Ga2STe2 in Imm2; TASK; hole mass (harmonic mean over directions) 0.461 m_e
Li2SrGeS3Se in Cm; WC; hole mass (harmonic mean over directions) 0.791 m_e
C10H2F4O2S in P-1; OFR2 (remark: doubtful); hole mass (harmonic mean over directions) 8.363 m_e
ordered Ba0.5Sr0.5TlI3 in R3, +4.5% uniaxial strain along [0001]; PBEsol+D3 (remark: doubtful: it relaxed to a cell whose proportions differ from the given one's by over 8%); hole mass (harmonic mean over directions) 0.956 m_e; energy relative to the unstrained cell 0.722 meV/atom; uniaxial stress, positive in tension 0.128 GPa
RbKNaSb in P-6m2; LDA; hole mass (harmonic mean over directions) 0.661 m_e; energy relative to the P-3m1 structure 4.02 meV/atom
C3H3N7O3 in P-1; r2SCAN+D3(BJ) (remark: doubtful); hole mass (harmonic mean over directions) 3.976 m_e
C4H4N8 in P21/c; HISS (remark: doubtful); hole mass (harmonic mean over directions) 3.014 m_e
Sr3V2O8 in C2, -1.6% biaxial strain in the (001) plane; r2SCAN (remark: doubtful); hole mass (harmonic mean over directions) 1.915 m_e
AuSb3O6 in P2/m, at 15 GPa; PBEsol; hole mass (harmonic mean over directions) 1.833 m_e
Cu3PSe4 in I-42m; r2SCAN; hole mass (harmonic mean over directions) 0.167 m_e; shear modulus (Hill average) 30.25 GPa; Young's modulus (Hill average) 79.61 GPa; elastic constant C11 98.91 GPa; elastic constant C12 57.38 GPa
ZnInGaSe3Te in P1, P1 order with 67% unlike pairs; PBEsol; hole mass (harmonic mean over directions) 0.234 m_e; energy relative to the P1 order with 100% unlike pairs 5.615 meV/atom
RbPbRhF6 in F-43m, at 4 GPa; r2SCAN (remark: doubtful); hole mass (harmonic mean over directions) 5.022 m_e
SrIn2SnO6 in R-3, -0.5% biaxial strain in the (0001) plane; HSE06 (remark: doubtful); hole mass (harmonic mean over directions) 1.792 m_e
C5FeO5 in C2/c, at 1.5 GPa; LDA+U (remark: doubtful); hole mass (harmonic mean over directions) 5.008 m_e
ordered CaZn2S2.5Te0.5 in P3; GLLB-SC; hole mass (harmonic mean over directions) 0.559 m_e
Sn6H16O4P2 in P-1, -0.75% biaxial strain in the (100) plane; optB88-vdW; hole mass (harmonic mean over directions) 1.436 m_e
TlNO2 in P3_121, -2.4% biaxial strain in the (0001) plane; SG4; hole mass (harmonic mean over directions) 1.402 m_e; energy relative to the unstrained cell 2.986 meV/atom; mean in-plane stress, positive in tension -1.050 GPa
YSc2Ga3N6 in Cm, on the lattice of YSc2In3N6; LDA (remark: doubtful: a control may not isolate what it is meant to, or may not be quite as described); hole mass (harmonic mean over directions) 0.648 m_e
KAg2PSe4 in I222; MGGAC; hole mass (harmonic mean over directions) 0.413 m_e
cubic Hf3N4 in I-43d, -1.2% uniaxial strain along [111]; MGGAC; hole mass (harmonic mean over directions) 0.532 m_e
CaSnC2O6 in R-3, -1.5% biaxial strain in the (0001) plane; r2SCAN; hole mass (harmonic mean over directions) 2.713 m_e; energy relative to the unstrained cell 2.003 meV/atom; mean in-plane stress, positive in tension -1.502 GPa
Zr2N2O in I4/mmm, +2% biaxial strain in the (100) plane; HSE06 (remark: doubtful); hole mass (harmonic mean over directions) 0.744 m_e
AlGaWO6 in P-31c; rMGGAC; hole mass (harmonic mean over directions) 1.069 m_e
C2H6Cl5SeTa in Cmc21, +3.38% shear strain between [001] and [100]; r2SCAN+D3(BJ); hole mass (harmonic mean over directions) 4.075 m_e; energy relative to the unstrained cell -0.125 meV/atom; shear stress 0.014 GPa